{"compound": "intermediate minimum on the potential energy surface for the gas-phase ligand exchange Ga(C2H5)2(CH3) + Al(CH3)3 → Ga(C2H5)(CH3)2 + Al(C2H5)(CH3)2", "system": "singlet state, after bond formation but before bond cleavage", "method": "PW6B95-D3(BJ)//ωB97X-D3(BJ)", "remark": "not checked against measurements", "enthalpy at 298 K with respect to the infinitely separated reactants [kJ/mol]": -63.6}